compound; space group; theory; result
Ti3W; Fm-3m; r²SCAN; atomic volume 17 A^3/atom
CsK7; Fm-3m; r²SCAN; "ρ_calc 1.03 g/cm^3; formation energy ΔEcp relative to the most competing phases 12 meV/atom; cohesive energy 0.82 eV per atom; DOS(EF) 0.87 per eV per atom"
Nd3Cu2Sc(SO4)4(TeO3)4; P1; r²SCAN+U; atomic volume 14 A^3/atom
Cs4SnF3(100); I-43m; DD-RSH-CAM, as a correction to r²SCAN; "DD-RSH-CAM ionization energy (IE) of the lowest-energy facet 3.02 eV; electron affinity χ calculated with DD-RSH-CAM -0.66 eV"